First-principles data

1. gaseous Al(acac), name: (acetylacetonato)aluminium: binary-encounter-Bethe (BEB) theory on G0W0 levels//ωB97X-D3(BJ) (remark: not checked against measurements) electron-impact TICS at 8 eV 0.282 Å², electron-impact TICS at 10 eV 1.20 Å², electron-impact TICS at 12 eV 2.28 Å², electron-impact TICS at 15 eV 4.03 Å², electron-impact TICS at 20 eV 7.87 Å², electron-impact TICS at 30 eV 13.4 Å²
2. N vacancy near the SiO$_{2}$/polar-Al$_{0.25}$Ga$_{0.75}$N interfaces, 3.9 Å into the Al0.25Ga0.75N from interface 1, the metal face, (0001), of Al0.25Ga0.75N against SiO2, total charge +2, reaction: H in the N vacancy → the vacancy + H on a nearby anion: r²SCAN (remark: one path at one site in one model; the products have a lower arrangement; not checked against measurements) reverse reaction barrier 0.86 eV, E$_{FS}$ − E$_{IS}$ 1.21 eV
3. hydrogen at an interstitial site near the junction of orthorhombic-phase Hf$_{0.5}$Zr$_{0.5}$O$_{2}$(100) and amorphous Al$_{2}$O$_{3}$, on the a-Al$_{2}$O$_{3}$ side, 5.4 Å from interface 2, bonds: 1 O at charge +1, 2 Al at charge -1: TASK (remark: one site in one model; its depth differs with its charge; the same calculation in HSE06 missed its lab check) trap level E$_{t}$(+1/-1) referenced to E$_{V}$ of orthorhombic Hf$_{0.5}$Zr$_{0.5}$O$_{2}$ 3.49 eV
4. S on Si's site with added H near the interface of pseudomorphic Si0.75Ge0.25 on Si(001), at a depth of 3.3 Å in the Si$_{0.75}$Ge$_{0.25}$ from interface 1: r²SCAN (remark: one site in one model; not checked against measurements) energy released on binding a free H atom, with the defect in charge state +1 both before and after 2.54 eV, energy released on binding a free H atom, with the defect in charge state 0 both before and after 2.43 eV, binding energy relative to an isolated H atom (positive if bound) with the Fermi level at the valence band maximum of Si$_{0.75}$Ge$_{0.25}$ 2.54 eV, energy gain on capture of a neutral H atom from vacuum (Fermi level at the centre of the Si$_{0.75}$Ge$_{0.25}$ gap, positive if exothermic) 2.54 eV, BE w.r.t. free H atom (positive = bound, E$_{F}$ at Si$_{0.75}$Ge$_{0.25}$ CB edge) 2.43 eV